Simulation summary

formula & space group & system & method & result \\
\hline
Cs$_2$PbSnBr$_6$ & #225 & uniaxial [001] strain of +0.8% & DFT (LDA) & calculated smallest direct gap 0.568 eV \\
CrMoC$_2$ & #166 & - & DFT-PBE & magnetic moment 0.42 μB/atom \\